When interstitial Mn (Mn_i) in monoclinic hafnium(IV) oxide (space group P21/c, monoclinic) is calculated with the study of a defect (r2SCAN, against HSE06's band edges), the E_f(defect) at E_F = (E_V + E_C)/2 for the most favorable chemical potentials is 1.41 eV and the ΔE_f of the interstitial (E_F at mid-gap, μ of the pure element) is 1.41 eV. We ran the study of a defect (r2SCAN+rVV10, against HSE06's band edges) on interstitial H (H_i) in magnesite (magnesium carbonate) and found that its E_f(defect) at E_F = (E_V + E_C)/2 for the most favorable chemical potentials is 2.17 eV. We ran the study of a defect (r2SCAN+rVV10, against HSE06's band edges) on a Co-on-Al substitution (Co_Al) in AgCd2AlTe4 (space group I-42m, tetragonal) and found that its E_f(defect) at E_F = (E_V + E_C)/2 for the most favorable chemical potentials is 0.62 eV. We ran the study of a defect (r2SCAN, against HSE06's band edges) on a Mg-on-Bi substitution (Mg_Bi) in Bi3NbO7 (space group C2221, orthorhombic) and found that its E_f(defect) at E_F = (E_V + E_C)/2 for the most favorable chemical potentials is -0.01 eV. When Zn on Bi's site in Bi2TeO6 (space group Cmce) is calculated with the study of a defect (r2SCAN, against HSE06's band edges), the E_f(defect) at E_F = (E_V + E_C)/2 for the most favorable chemical potentials is 1.77 eV. We ran the study of a defect (r2SCAN, against HSE06's band edges) on interstitial F (F_i) in danburite (CaSi2B2O8) and found that its E_f(defect) at E_F = (E_V + E_C)/2 for the most favorable chemical potentials is 0.66 eV and its ΔE_f of the interstitial (E_F at mid-gap, μ of the pure element) is -2.33 eV. When a Fe-on-In substitution (Fe_In) in InP (indium monophosphide) is calculated with the study of a defect (r2SCAN, against HSE06's band edges), the E_f(defect) at E_F = (E_V + E_C)/2 for the most favorable chemical potentials is 1.52 eV. We ran the study of a defect (r2SCAN, against HSE06's band edges) on a F-on-O substitution (F_O) in B1 cadmium monoxide and found that its E_f(defect) at E_F = (E_V + E_C)/2 for the most favorable chemical potentials is -1.44 eV. We ran the study of a defect (r2SCAN+rVV10, against HSE06's band edges) on interstitial C (C_i) in Ag2GeTe2Se (space group Cmc21, orthorhombic) and found that its E_f(defect) at E_F = (E_V + E_C)/2 for the most favorable chemical potentials is 2.97 eV and its ΔE_f of the interstitial (E_F at mid-gap, μ of the pure element) is 2.97 eV. When interstitial S (S_i) in Zn2SnSiP4 (space group I-4, tetragonal) is calculated with the study of a defect (r2SCAN, against HSE06's band edges), the E_f(defect) at E_F = (E_V + E_C)/2 for the most favorable chemical potentials is 2.85 eV and the ΔE_f of the interstitial (E_F at mid-gap, μ of the pure element) is 1.85 eV. We ran the study of a defect (r2SCAN, against HSE06's band edges) on interstitial Na (Na_i) in Ba2CaO3 (space group P-3m1, trigonal) and found that its E_f(defect) at E_F = (E_V + E_C)/2 for the most favorable chemical potentials is 0.26 eV and its ΔE_f of the interstitial (E_F at mid-gap, μ of the pure element) is 0.26 eV. We ran the study of a defect (r2SCAN, against HSE06's band edges) on interstitial Ni (Ni_i) in Ca6Ge2O (space group P21/c, monoclinic) and found that its E_f(defect) at E_F = (E_V + E_C)/2 for the most favorable chemical potentials is 0.79 eV and its ΔE_f of the interstitial (E_F at mid-gap, μ of the pure element) is 0.54 eV. We ran the study of a defect (r2SCAN+rVV10, against HSE06's band edges) on a C-on-As substitution (C_As) in Sr3Ga2As4 (space group C2/c, monoclinic) and found that its E_f(defect) at E_F = (E_V + E_C)/2 for the most favorable chemical potentials is 2.30 eV. When a Ga-on-Te substitution (Ga_Te) in Te2SeO7 (space group Pmn21, orthorhombic) is calculated with the study of a defect (r2SCAN+rVV10, against HSE06's band edges), the E_f(defect) at E_F = (E_V + E_C)/2 for the most favorable chemical potentials is 0.89 eV. When interstitial Fe (Fe_i) in MgAl2GeN4 (space group I-42m, tetragonal) is calculated with the study of a defect (r2SCAN, against HSE06's band edges), the E_f(defect) at E_F = (E_V + E_C)/2 for the most favorable chemical potentials is 5.16 eV and the ΔE_f of the interstitial (E_F at mid-gap, μ of the pure element) is 5.07 eV. When an O monovacancy (V_O) in CaY2O4 (space group Fd-3m, cubic) is calculated with the study of a defect (r2SCAN, against HSE06's band edges), the E_f(defect) at E_F = (E_V + E_C)/2 for the most favorable chemical potentials is -0.70 eV. When interstitial Al in ZnIn4P4S (space group R3m) is calculated with the study of a defect (r2SCAN, against HSE06's band edges), the E_f(defect) at E_F = (E_V + E_C)/2 for the most favorable chemical potentials is 1.85 eV and the ΔE_f of the interstitial (E_F at mid-gap, μ of the pure element) is 1.09 eV. When the S self-interstitial (S_i) in MgHg2S3 (space group Imm2, orthorhombic) is calculated with the study of a defect (r2SCAN+rVV10, against HSE06's band edges), the E_f(defect) at E_F = (E_V + E_C)/2 for the most favorable chemical potentials is 1.08 eV and the ΔE_f of the interstitial (E_F at mid-gap, μ of the pure element) is 1.06 eV. We ran the study of a defect (r2SCAN+rVV10, against HSE06's band edges) on interstitial Co (Co_i) in trigonal GST147 and found that its E_f(defect) at E_F = (E_V + E_C)/2 for the most favorable chemical potentials is 1.65 eV and its ΔE_f of the interstitial (E_F at mid-gap, μ of the pure element) is 1.20 eV. When an As-on-Mo substitution (As_Mo) in Cu2MoO4 (space group Fddd, orthorhombic) is calculated with the study of a defect (r2SCAN, against HSE06's band edges, with one trapped carrier's self-interaction removed), the E_f(defect) at E_F = (E_V + E_C)/2 for the most favorable chemical potentials is 0.31 eV. When interstitial C (C_i) in FeSi-type ruthenium monosilicide is calculated with the study of a defect (r2SCAN, against HSE06's band edges), the E_f(defect) at E_F = (E_V + E_C)/2 for the most favorable chemical potentials is 4.21 eV and the ΔE_f of the interstitial (E_F at mid-gap, μ of the pure element) is 4.21 eV. When interstitial O (O_i) in MgB7 (magnesium heptaboride) (space group Imma, orthorhombic) is calculated with the study of a defect (r2SCAN, against HSE06's band edges), the E_f(defect) at E_F = (E_V + E_C)/2 for the most favorable chemical potentials is 0.94 eV and the ΔE_f of the interstitial (E_F at mid-gap, μ of the pure element) is -4.05 eV. We ran the study of a defect (r2SCAN, against HSE06's band edges) on a Pd-on-In substitution (Pd_In) in InS (indium(II) sulfide) (space group Pnnm, orthorhombic) and found that its E_f(defect) at E_F = (E_V + E_C)/2 for the most favorable chemical potentials is 2.79 eV. We ran the study of a defect (r2SCAN, against HSE06's band edges) on interstitial Ca (Ca_i) in Y4C7 (space group P21/c, monoclinic) and found that its E_f(defect) at E_F = (E_V + E_C)/2 for the most favorable chemical potentials is 2.90 eV and its ΔE_f of the interstitial (E_F at mid-gap, μ of the pure element) is 2.64 eV.